Calculated properties

Ga2MgNa4O8Sn (space group P2/m) by HSE06 → calculated band gap with spin-orbit coupling 4.84 eV
VIn15P16 (space group I-43m) by HSE06 → calculated band gap with spin-orbit coupling 1.75 eV
Ba23CuO48ReW7 (space group F-43m) by r²SCANh → calculated band gap with spin-orbit coupling 1.17 eV, density 6.67 g/cm³, energy above competing phases 104 meV/atom
In7AlAs8 (space group P-42m) by HSE06 → calculated band gap with spin-orbit coupling 0.59 eV
Ti15Sn4WO40 (space group P1) by r²SCANh → calculated band gap with spin-orbit coupling 1.10 eV, energy above competing phases 37 meV/atom
In11Ga12Ge2P23 (space group P3m1) by HSE06 → calculated band gap with spin-orbit coupling 0.09 eV, density 4.46 g/cm³, energy above competing phases 77 meV/atom
Gd15TiSi8O40 (space group P1) by HSE06 → calculated band gap with spin-orbit coupling 3.11 eV
SrHf15O31 (space group P1) by HSE06 → calculated band gap with spin-orbit coupling 4.80 eV